Formula  Symmetry  Theory  Reflectance (450 nm) [%]  Reflectance (550 nm) [%]  Reflectance (633 nm) [%]  Reflectance (650 nm) [%]
PdAu  P2/m  DFT (r2SCAN)  52  57  61  61